Calculated properties

[HSE06] α-quartz SiO₂, phosphorus on the silicon site next to phosphorus on the silicon site, total magnetic moment 0 μB for q = +2 and 1 μB for q = +1 (remark: one charge is never the lowest (negative U); the pair isn't bound at some charges): (+/2+) CTL above the VBM = 4.76 eV, (+/2+) CTL below the CBM = 3.06 eV
[HSEsol] m-HfO₂, scandium on the hafnium site next to the lithium interstitial, most favourable atomic arrangement for each defect charge (remark: not checked against measurements): (0/+) CTL above the VBM = 0.28 eV, shift per unit pressure of the (+1/0) defect level measured from the valence band edge, E_T − E_V = 9 meV/GPa, ∂(E_CBM − ε(+1/0))/∂P = 2 meV/GPa
[G₀W₀@r2SCAN + r2SCAN relaxation energies] calcium fluoride (CaF₂) in Fm3̄m, No. 225, carbon on the fluorine site (remark: an unsure finite-size correction; the host's gap may be too narrow; a doubtful quasiparticle; not converged with the cell's size; not checked against measurements): (2+/3+) CTL above the VBM = 4.96 eV
[r²SCAN] beta-Ga₂O₃ in C2/m, No. 12, magnesium on the gallium site next to the gallium vacancy, first Ga site 4-coordinate by O, mean 1.84 Å, second Ga site 4-coordinate by O, mean 1.84 Å, spin-only moments 2 μB (charge +2) and 1 μB (charge +1) (remark: the same atoms are lower as another defect; one charge would lose its carrier to a band; this method missed its lab check): (+/2+) CTL above the VBM = -0.13 eV, (+/2+) CTL below the CBM = 3.15 eV
[HSE06 + a hydrogenic model with r2SCAN's band mass] 3R-MoS2 in R3m, Er on Mo's site (remark: the carriers may be the host's own; not checked against measurements; 4f levels left out): (-/0) CTL above the VBM = 0.08 eV, (-/0) CTL below the CBM = 1.21 eV
[HSE06] α-Si₃N₄ in P31c, No. 159, cerium on the silicon site, 6c site, 4-fold coordinated by nitrogen, average site–N distance 1.74 Å (remark: less sure for a partly filled d or f shell; the host's gap may be too narrow; not checked against measurements): (-/0) CTL above the VBM = 2.91 eV, (-/0) CTL below the CBM = 3.22 eV, (2-/-) CTL above the VBM = 5.44 eV, (2-/-) CTL below the CBM = 0.69 eV
[r2SCAN with HSE06 band edges + a polaron self-interaction correction] HfZrO4 in P21, Er on Hf's site, an ordered alloy (remark: a charge may not be stable; the host's gap may be too narrow; the carriers probably lie mostly on the host's atoms; this method missed its lab check; 4f levels left out): (-/0) CTL above the VBM = 0.81 eV, (-/0) CTL below the CBM = 4.89 eV
[DD-RSH-CAM] lead zirconium titanium oxide (Pb₂ZrTiO₆) in R3m, No. 160, rhenium on the zirconium site (remark: spin-orbit coupling matters here, and is left out; less sure for a partly filled d or f shell): (2+/3+) CTL above the VBM = 1.97 eV, (2+/3+) CTL below the CBM = 2.44 eV, (0/2+) CTL above the VBM = 2.24 eV, (0/2+) CTL below the CBM = 2.18 eV, (-/0) CTL above the VBM = 3.35 eV, (-/0) CTL below the CBM = 1.07 eV
[HSE06] indium gallium zinc oxide (InGaZnO₄) in P2/m, No. 10, tin on the gallium site next to the gallium vacancy, cation-ordered structure, total magnetic moment 1 μB for q = -1 and 0 μB for q = -2 (remark: one charge is never the lowest (negative U)): (2-/-) CTL above the VBM = 1.30 eV, (2-/-) CTL below the CBM = 1.72 eV
[DD-r2SCAN] diamond cubic Si in Fd-3m, interstitial C next to interstitial N, net spin 1 μB at charge 0 and 0 μB at charge -1: (-/0) CTL above the VBM = 0.85 eV, (-/0) CTL below the CBM = 0.30 eV
[HISS] a-In-Ga-Zn-O (In:Ga:Zn = 1:2:1) containing an O_i defect, at a site where it rests at charge 0 as a peroxide ion, with O bonded to In at 2.11 Å, Zn at 2.11 Å, and O bonded to Ga at 1.85 Å, In at 2.32 Å (remark: a learned potential made the glass; not checked against measurements, and a related check on crystals missed; a single hole may be bound too weakly; one site in one model): (2-/-) CTL above the VBM = 1.82 eV
[HSE06] In_Si defect in a free-standing WSi₂N₄ monolayer (remark: a shallow level, mostly set by the cell's size; depends on the cell's size; such values missed their lab check): (-/0) CTL above the VBM = 0.48 eV, (-/0) CTL below the CBM = 2.16 eV, vacuum-referenced (0/-1) charge transition level = -5.00 eV